Simulation summary

An In atom (with a share of the trapped electrons; neighbours O at 2.12, 2.19, 2.20 and 2.27 Å; nearest metal In at 2.77 Å; 3.79 Å from the defect) at interstitial H (charge -1; as a hydroxyl; nearest metals In at 2.4 Å, In at 2.5 Å, In at 2.5 Å, In at 2.6 Å and Ga at 3.0 Å) in amorphous InGaO_x (In/Ga = 2/1) was studied in HSE06 ΔSCF on r²SCAN geometries (remark: not checked against measurements; a learned potential made the glass; metals trap two of the electrons, and in HSE06 such forms are almost never as stable as charge +1; includes a lasting rearrangement of the glass; without the cell's charged background, about 0.2 eV higher per unit of positive charge), where its core-level In 3d binding-energy shift (relative to its element's mean in the defect-free film) equals -0.57 eV.

An In atom (with a share of the trapped electrons; neighbours O at 2.16, 2.23, 2.25, 2.37 and 2.56 Å; nearest metal Zn at 2.91 Å; 3.02 Å from the defect) at interstitial H (charge -1; as a hydroxyl; nearest metals In at 2.4 Å, In at 2.5 Å, Zn at 2.6 Å, Zn at 2.8 Å and In at 3.0 Å) in amorphous InZnO_x (In/Zn = 1/3) was studied in LAK ΔSCF on r²SCAN geometries (remark: not checked against measurements; a learned potential made the glass; it may ionize in a larger cell; metals trap two of the electrons, and in HSE06 such forms are almost never as stable as charge +1; without the cell's charged background, about 0.2 eV higher per unit of positive charge), where its core-level In 3d binding-energy shift (relative to its element's mean in the defect-free film) equals -0.49 eV.

An In atom (neighbours O at 2.18, 2.20, 2.21, 2.23 and 2.33 Å; H at 1.89 Å; nearest metal Zn at 2.99 Å; 1.89 Å from the defect) at an O vacancy holding one H (charge +1; as H on metal; the missing O was bonded to 3 In; nearest metals In at 2.1 Å, In at 2.2 Å, In at 2.6 Å, Ga at 2.7 Å and Ga at 3.2 Å) in amorphous In-Ga-Zn-O (In:Ga:Zn = 2:1:3) was studied in HSE06 ΔSCF on r²SCAN geometries (remark: not checked against measurements; a learned potential made the glass; without the cell's charged background, about 0.2 eV higher per unit of positive charge), where its core-level In 3d binding-energy shift (relative to its element's mean in the defect-free film) equals 0.28 eV.

Within LAK ΔSCF on r²SCAN geometries, an In atom (neighbours O at 2.05, 2.07, 2.09, 2.18 and 2.42 Å; nearest metal In at 3.17 Å; 3.77 Å from the defect) at interstitial H (charge +1; as a hydroxyl; nearest metals In at 2.8 Å, Zn at 2.8 Å, In at 2.9 Å, Ga at 3.4 Å and In at 3.7 Å) in amorphous In-Ga-Zn-O (In:Ga:Zn = 10:1:1) (remark: not checked against measurements; a learned potential made the glass; includes a lasting rearrangement of the glass; without the cell's charged background, about 0.2 eV higher per unit of positive charge) is found to have a core-level In 3d binding-energy shift (relative to its element's mean in the defect-free film) of -0.08 eV.

Within HSE06 ΔSCF on r²SCAN geometries, an In atom (with a share of the trapped electrons; neighbours O at 2.11, 2.13, 2.15, 2.56 and 2.64 Å; nearest metal Ga at 2.71 Å; 1.66 Å from the defect) at an O vacancy (charge 0; the missing O was bonded to 1 In and 2 Ga; nearest metals Ga at 1.6 Å, In at 1.7 Å, Ga at 1.9 Å, Ga at 3.0 Å and Ga at 3.4 Å) in amorphous In-Ga oxide (In:Ga = 1:2) (remark: not checked against measurements; a learned potential made the glass) is found to have a core-level In 3d binding-energy shift (relative to its element's mean in the defect-free film) of -0.06 eV.

Within HSE06 ΔSCF on r²SCAN geometries, an In atom (with a share of the trapped electrons; neighbours O at 2.10, 2.15, 2.32 and 2.49 Å; nearest metal Zn at 2.54 Å; 1.97 Å from the defect) at an O vacancy with one H 2.2 Å away (charge -1; as H on metal; the missing O was bonded to 2 In and 1 Zn; the metals nearest to the vacant site are Zn at 1.7 Å, In at 2.0 Å, In at 2.4 Å, Zn at 2.9 Å and Ga at 3.5 Å) in amorphous In-Ga-Zn-O (In:Ga:Zn = 2:1:2) (remark: not checked against measurements; a learned potential made the glass; metals trap two of the electrons, and in HSE06 such forms are almost never as stable as charge +1; without the cell's charged background, about 0.2 eV higher per unit of positive charge) is found to have a core-level In 3d binding-energy shift (relative to its element's mean in the defect-free film) of -0.55 eV.

Within LAK ΔSCF on r²SCAN geometries, an In atom (with a share of the trapped electrons; neighbours O at 2.12, 2.15, 2.18 and 2.44 Å; nearest metal In at 2.84 Å; 4.49 Å from the defect) at interstitial H (charge -1; as a hydroxyl; nearest metals Ga at 2.3 Å, Ga at 2.3 Å, Zn at 2.8 Å, Zn at 3.0 Å and In at 3.0 Å) in amorphous In-Ga-Zn-O (In:Ga:Zn = 1:2:1) (remark: not checked against measurements; a learned potential made the glass; metals trap two of the electrons, and in HSE06 such forms are almost never as stable as charge +1; includes a lasting rearrangement of the glass; without the cell's charged background, about 0.2 eV higher per unit of positive charge) is found to have a core-level In 3d binding-energy shift (relative to its element's mean in the defect-free film) of -0.31 eV.

Within r²SCAN ΔSCF, an In atom (neighbours O at 2.07, 2.10, 2.12, 2.21 and 2.22 Å; nearest metal Zn at 3.15 Å) in amorphous In-Ga-Zn-O (In:Ga:Zn = 2:1:1) (defect-free, quenched sample 8) (remark: not checked against measurements; a learned potential made the glass) is found to have a core-level In 3d binding-energy shift (relative to its element's mean in the defect-free film) of -0.09 eV.

Within LAK ΔSCF on r²SCAN geometries, an In atom (neighbours O at 2.14, 2.15, 2.16, 2.20, 2.45 and 2.51 Å; nearest metal In at 3.17 Å; 2.19 Å from the defect) at an O vacancy (charge +2; the missing O was bonded to 2 In, 1 Ga and 1 Zn; nearest metals Ga at 2.0 Å, In at 2.1 Å, Zn at 2.2 Å, In at 2.2 Å and In at 3.4 Å) in amorphous In-Ga-Zn oxide (In:Ga:Zn = 3:2:1) (remark: not checked against measurements; a learned potential made the glass; without the cell's charged background, about 0.2 eV higher per unit of positive charge) is found to have a core-level In 3d binding-energy shift (relative to its element's mean in the defect-free film) of 0.39 eV.

Within r²SCAN ΔSCF, an In atom (with a share of the trapped electrons; neighbours O at 2.15, 2.24, 2.24 and 2.34 Å; nearest metal In at 3.10 Å; 3.28 Å from the defect) at interstitial H (charge -1; as a hydroxyl; nearest metals In at 2.5 Å, In at 2.6 Å, In at 2.6 Å, In at 2.7 Å and In at 3.0 Å) in amorphous In₂O₃ (remark: not checked against measurements; a learned potential made the glass; it may ionize in a larger cell; metals trap two of the electrons, and in HSE06 such forms are almost never as stable as charge +1; includes a lasting rearrangement of the glass; without the cell's charged background, about 0.2 eV higher per unit of positive charge) is found to have a core-level In 3d binding-energy shift (relative to its element's mean in the defect-free film) of -0.58 eV.

Within LAK ΔSCF on r²SCAN geometries, an In atom (with a share of the trapped electrons; neighbours O at 2.16, 2.16, 2.21, 2.23 and 2.26 Å; nearest metal Ga at 2.93 Å; 3.87 Å from the defect) at interstitial H (charge -1; as a hydroxyl; nearest metals In at 2.4 Å, Ga at 2.5 Å, In at 2.5 Å, In at 2.6 Å and Zn at 2.7 Å) in amorphous In-Ga-Zn-O (In:Ga:Zn = 4:1:1) (remark: not checked against measurements; a learned potential made the glass; it may ionize in a larger cell; metals trap two of the electrons, and in HSE06 such forms are almost never as stable as charge +1; includes a lasting rearrangement of the glass; without the cell's charged background, about 0.2 eV higher per unit of positive charge) is found to have a core-level In 3d binding-energy shift (relative to its element's mean in the defect-free film) of -0.65 eV.

An In atom (neighbours O at 2.02, 2.08, 2.20, 2.24, 2.26 and 2.49 Å; nearest metal Zn at 2.85 Å; 2.74 Å from the defect) at interstitial H (charge +1; as a hydroxyl; nearest metals Zn at 2.4 Å, Zn at 2.4 Å, Zn at 2.6 Å, Zn at 2.6 Å and In at 2.7 Å) in amorphous In-Zn oxide (In:Zn = 1:5) was studied in r²SCAN ΔSCF (remark: not checked against measurements; a learned potential made the glass; without the cell's charged background, about 0.2 eV higher per unit of positive charge), where its core-level In 3d binding-energy shift (relative to its element's mean in the defect-free film) equals -0.17 eV.